DFT results

1. a-SiO2 (4.1 F/nm²), etch step (*O)SiF3 + HF(g) + NH3(g) → *OH + NH3(g) + SiF4(g) (HF breaking the last Si-O back bond, with NH3 as the proton's relay; once the site has reacted with 1 HF), initial coordination shell of the reacting Si: 3 F at 1.56, 1.57 and 1.57 Å plus 1 O at 1.61 Å, scissile bond 1.61 Å, supercell area 1.45 nm²: HSE06-D3(BJ)//r2SCAN+rVV10 with a CCSD(T) cluster correction (remark: r2SCAN+rVV10 missed its lab check on barriers; a barrierless path may exist; a higher saddle may lie on the way; a lower adsorbed state, with the proton already passed, may exist; one patch of a glass that a learned potential made; one site of one small amorphous model; the saddle covers only a later part of the step; the surface is metastable, as it has a lower form) activation energy from the adsorbed state 0.10 eV, max(E_later − E_earlier) over all pairs of states on the reaction pathway, desorption included 0.98 eV
2. gaseous tris(ethylcyclopentadienyl)yttrium (Y(EtCp)3), C atom (bonded to H, 2 C and Y; C-C 1.41 Å, C-Y 2.73 Å; one of 6 alike), isolated-molecule calculation: PBEsol ΔSCF on r2SCAN+rVV10 geometries (remark: its lab check passed, but lacked some of these elements) C 1s ionization potential (IP, relative to vacuum, aligned to one experimental line) 289.35 eV, ΔEB(C 1s) relative to C bound to 4 H in CH4(g) -1.49 eV
3. single V atom on freestanding graphene containing a 21.8° tilt grain boundary composed of 5-7 rings: rev-vdW-DF2 on r2SCAN+rVV10 geometries (remark: the same calculation in r2SCAN+rVV10 missed its lab check) maximum binding energy over all sites, relative to the free atom (positive = bound) 1.97 eV, saddle-point energy for passing through, measured from the free-atom limit 1.98 eV, lowest-energy-site energy with respect to an adatom on the pristine monolayer -0.71 eV, energy change from an adatom on the pristine sheet to the transition state for crossing the sheet 3.24 eV
4. gamma-InSe (space group R3m), Si on Se's site, on the 3a site with 3 In neighbours at a mean 2.65 Å: DD-RSH-CAM emission linewidth at 300 K for electron capture by the 0 charge state 0.24 eV
5. the transition state of the gas-phase ligand exchange Ru(Me-amd)2(CO)2 + BH3 → RuH(Me-amd)(CO)2 + BH2N(C(CH3)(NCH3))(CH3), singlet path, step 2 of 2; Me-amd: N,N'-dimethylacetamidinate: ωB97X-D3(BJ) magnitude of ν_imag 316 cm-1, sum of Hirshfeld charges on the atoms of the first reactant 0.12 e
6. reaction BC* → B* + C* on Al/Rh-terminated RhAl(110): rev-vdW-DF2 (remark: not checked against measurements) reaction energy with each species adsorbed separately 0.74 eV
7. CH3CHO adsorbed on Ir(211): rev-vdW-DF2 (remark: this method missed its lab check on binding energies) harmonic ΔG_ads at 200 °C, 10 Pa -0.34 eV, harmonic ΔG_ads at 300 °C, 10 Pa -0.07 eV, harmonic ΔG_ads at 400 °C, 10 Pa 0.20 eV
8. β-ZrF4(100) plus one ZrF4 formula unit, ligand transfer F* + HCl → Cl* + HF, which hands Cl to the added Zr atom (originally bonded to 6 F), 1.54 nm² supercell: transition-state theory on rev-vdW-DF2//r2SCAN+rVV10 (remark: r2SCAN+rVV10 missed its lab check on barriers; the products lie above the transition state; the saddle may be that of another motion) log10 of the pseudo-first-order rate constant in s⁻¹ per free site, from the gas at 1 Torr and 250 °C 4.7, log10 of the pseudo-first-order rate constant in s⁻¹ per free site, from the gas at 1 Torr and 350 °C 4.2, log10 of the rate coefficient in s⁻¹ for crossing the activation barrier from the adsorbed state, 150 °C 11.0, log10 of the rate coefficient in s⁻¹ for crossing the activation barrier from the adsorbed state, 250 °C 11.3, log10 of the rate coefficient in s⁻¹ for crossing the activation barrier from the adsorbed state, 350 °C 11.5